DFT results

When an inhibitor layer of trimethoxy(propyl)silane (bound by Si(nPr)(OMe)3 → SiC6H15O3* + ½ H2) on clean Cu(111) (1.48 nm² periodic slab model) is calculated with rev-vdW-DF2//r²SCAN+rVV10 (remark: r2SCAN+rVV10 missed its lab check on layers' densities and losses; this layer may not form), the reaction energy per newly adsorbed molecule as the surface density rises from 0 to 0.7 molecules/nm² is 0.07 eV and the reaction energy per newly adsorbed molecule as the surface density rises from 0.7 to 1.3 molecules/nm² is 0.09 eV. We ran scalar-relativistic CCSD(T) on a two-atom system of uncharged Li and Sb in free space (lowest-lying state found, classical elastic scattering, repulsive part of the interaction, vs. relative kinetic energy) (remark: not checked against measurements) and found that its momentum transfer cross-section σ_mt at a collision energy of 100 eV is 2.23 Å², its momentum transfer cross-section σ_mt at a collision energy of 300 eV is 1.18 Å², its momentum transfer cross-section σ_mt at a collision energy of 1000 eV is 0.490 Å² and its momentum transfer cross-section σ_mt at a collision energy of 3000 eV is 0.196 Å². When the reaction of adsorbed cyclo[C(CH2CH2)CH(O)CHCHCHCH] with adsorbed O to adsorbed cyclo[C(CHCH2)CH(O)CHCHCHCH] and OH on Ru(10-15) is calculated with rev-vdW-DF2 (remark: a lower path, on which other bonds change too, may exist), the length of the breaking C-H bond in the transition state is 1.35 Å, the H-O separation at the saddle point for the nascent bond is 1.19 Å, the transition-state imaginary-mode wavenumber with immobile slab atoms, sign dropped is 1306 1/cm, the q_Bader(ads) at the TS is -1.58 e and the ZPE correction to the forward barrier is -0.17 eV. We ran r²SCAN + Landauer transport on the C11b WSi2(110) / about 10 Å of melt-quenched TaN / C11b WSi2(110) junction (lowest-E of 3 small models, layers in order from the bottom up, parallel close-packed rows) (remark: this method missed its lab check on sharp joins of pure metals; a learned potential made the glass; sensitive to the cell, as the crystal has few channels) and found that its Sharvin-corrected specific resistance is 18.3 fΩ m², its mean reflection coefficient for electrons is 70.7 % and its area-normalized Landauer conductance is 0.03865 ×10¹⁵ S/m². We ran DD-PBE0 on Cl_O in amorphous In-Ga-Zn-O (In:Ga:Zn = 2:1:1) (parent site O, CN = 4: Zn (1.94 Å), In (2.12, 2.14, 2.19 Å)) (remark: a learned potential made the glass; not checked against measurements; one site in one model; includes a lasting rearrangement of the glass) and found that its reaction energy ΔE for V_O (charge 0) + ½Cl2 → filled site (charge +1) with E_F at the conduction band minimum (negative if favourable) is -1.31 eV and its reaction energy ΔE for V_O (charge +2) + ½Cl2 → filled site (charge +1) with E_F at the conduction band minimum (negative if favourable) is -2.31 eV. We ran rev-vdW-DF2//r²SCAN+rVV10 on the etch step (*Si)3SiF + HF(g) + NH3(g) → (*Si)2SiF2 + *SiH + NH3(g) (HF breaking the Si-Si back bond, with NH3 as the proton's relay) on Si(111), with one H on each top Si atom (1.15 nm² cell) (remark: r2SCAN+rVV10 missed its lab check on barriers; a higher saddle may lie on the way; the saddle covers only a later part of the step; the saddle covers only part of the step) and found that its reverse barrier from the adsorbed products is 1.30 eV. We ran HSE06 on N interstitial in a Mo(110)/monoclinic HfO2(010)/Mo(110) stack (d = 1.4 Å from the electrode's outermost plane, interface 1, 9.4×10¹³ cm^-2) (remark: one site in one model) and found that its Bader charge transfer from defect to electrode, in electrons gained by the electrode is -1.27 and its Bader partial charge of N is -1.67 e. When the aqueous oxidation of the Si-H bond of SiH(SiH3)2-H (a cluster model of silicon) by Cl2 (3 further explicit waters, etchant at 1 mol/L, one-step oxidation) is calculated with LC-ωPBE-D3(BJ)/SMD//B3LYP-D4 (remark: this method missed its lab check), the Gibbs free energy barrier at 25 °C (largest rise from the reactants or any preceding minimum) is 54.2 kJ mol⁻¹ and the lg(k/s⁻¹) per bond from Eyring theory at 25 °C and c(etchant) = 1 mol/L is 3.3. When substitutional indium on the gallium site (In(Ga)) in 3C-gallium monophosphide (1e20 neutral defects per cm³ at 300 K, in the relaxation time approximation) is calculated with r²SCAN + T-matrix and Boltzmann transport (remark: this method missed its lab check), the upper cutoff frequency for 50% of the cumulative phonon thermal conductivity is 1.6 THz and the phonon mean free path at 50% cumulative thermal conductivity is 550 nm. We ran r²SCAN+rVV10 on polar orthorhombic (Pca21) ZrO2 with Nd on 6.25% of the cation sites and compensating vacancies on 1.56% of the O sites ((001) growth plane, +2% biaxial strain, disorder represented by a single quasi-random Zr30Nd2O63 supercell) and found that its mass density ρ is 5.905 g cm⁻³ and its effective phonon frequency of the polar modes is 274 1/cm. When neutral hydrolysis of the Zr–N bond of Zr(OH)3-NH2 (a model cluster for the oxidized zirconium nitride surface) in water (hydrolysis in pure water, 3 additional explicit water molecules) is calculated with LC-ωPBE-D3(BJ)/SMD//B3LYP-D4 (remark: this method missed its lab check; the change with temperature is unreliable; the metal has fewer neighbors than in many solids, so may react far more easily than its film; the metal may hold too few waters; ωB97M-V's barriers on metals are below measured ones), the log10 k (Eyring, per bond, k in s⁻¹, 80 °C, pure water) is 5.6 and the log10 k (Eyring, per bond, k in s⁻¹, 160 °C, pure water) is 6.9. When CrI3⁻(g) → CrI2⁻(g) + I(g) is calculated with ωB97M-V//ωB97X-D3(BJ) (remark: not checked against measurements; unsure, as CCSD(T) disagrees), the 0 K dissociation energy is 2.51 eV.